DFT results

When TlIn$_4$S$_5$Br [Pmn2$_1$] is calculated with r2SCAN+rVV10, the density is 5.60 g/cm³, the ΔE vs. competing phases is -15 meV per atom and the energy of cohesion is 3.51 eV/atom.